Calculations on tetrakis(dimethylamido)hafnium adsorbed on a full inhibitor layer of butylphosphonic acid (bound by BuPO3H2 + OH* → PC4H10O3* + H2O; 0.7 per nm²) on methylated amorphous SiO2 (a model of SiOCH), with 2.8 Si-CH3 and 1.4 OH per nm² (1.45 nm² cell) with transition-state theory on optB88-vdW//r2SCAN+rVV10 (remark: not checked against measurements; one patch of a glass that a learned potential made; the slab may have a lower form; with estimated vibrations) yield a Arrhenius activation energy of molecular desorption (250 °C) of 0.95 eV, a log10 of the rate constant of molecular desorption in s⁻¹ (150 °C) of 7.8, a log10 of the rate constant of molecular desorption in s⁻¹ (250 °C) of 10.0 and a log10 of the rate constant of molecular desorption in s⁻¹ (350 °C) of 11.4. Calculations on bis(ethylbenzene)molybdenum adsorbed on a full inhibitor layer of aniline (bound by aniline → C6H6N* + ½ H2; 2.0 per nm²), less one molecule per cell, on clean (110) surface of tungsten (1.48 nm² supercell) with transition-state theory on r2SCAN+rVV10 (remark: not checked against measurements; a structure isn't fully relaxed; with estimated vibrations) yield a Arrhenius activation energy of molecular desorption (250 °C) of 3.72 eV, a log10 of the prefactor of molecular desorption in s⁻¹ (250 °C) of 19.9, a log10 of the rate constant of molecular desorption in s⁻¹ (150 °C) of -24.5, a log10 of the rate constant of molecular desorption in s⁻¹ (250 °C) of -16.0 and a log10 of the rate constant of molecular desorption in s⁻¹ (350 °C) of -10.2. Calculations on dicarbonyl(methylcyclopentadienyl)(nitrosyl)molybdenum adsorbed on OH-terminated amorphous TiO2 (4.1 OH nm⁻²) (1.46 nm² supercell) with transition-state theory on ωB97M-V//r2SCAN+rVV10 (remark: not checked against measurements; one patch of a glass that a learned potential made) yield a Arrhenius activation energy of molecular desorption (250 °C) of 1.03 eV, a log10 of the rate constant of molecular desorption in s⁻¹ (150 °C) of 5.9, a log10 of the rate constant of molecular desorption in s⁻¹ (250 °C) of 8.3, a log10 of the rate constant of molecular desorption in s⁻¹ (350 °C) of 9.9 and a log10 of the rate constant of molecular desorption in s⁻¹ (450 °C) of 11.0. With transition-state theory on ωB97M-V//r2SCAN+rVV10, we obtain for Hf(NO3)4 adsorbed on a full inhibitor layer of acetic acid (bound by AcOH + NH2* → C2H3O2* + NH3; 4.3 per nm²), less one molecule per cell, on amorphous Si3N4 with 4.3 NH2 and 4.3 NH per nm² (1.16 nm² cell) (remark: not checked against measurements; one patch of a glass that a learned potential made; the slab has a lower form; with estimated vibrations) a Arrhenius activation energy of molecular desorption (250 °C) of 1.59 eV, a log10 of the rate constant of molecular desorption in s⁻¹ (150 °C) of 1.4, a log10 of the rate constant of molecular desorption in s⁻¹ (250 °C) of 5.1 and a log10 of the rate constant of molecular desorption in s⁻¹ (350 °C) of 7.5.